First-principles data

Crystal & System & Theory & Remark & Bader atomic charge q(C) in the electronic ground state [e] & q_Bader(C) with the core hole (hole charge included) [e] & Number of electrons gained by the adsorbate on core-hole formation from Bader analysis, which overestimates the charge transfer \\
\hline
hydroxylated (-111) face of monoclinic-phase HfO2 bearing 2.3 terminal and 2.3 bridging OH groups per square nanometer & C atom (in C3H7Cl2Si; bonded to 3 H and C) of reacted Si(nPr)Cl3 (split into C3H7Cl2Si (on Hf and O) and Cl (on Hf)), coverage 0.76 per nm² & r2SCAN on r2SCAN+rVV10 geometries & other products may be lower & 0.03 & -1.11 & 0.11 \\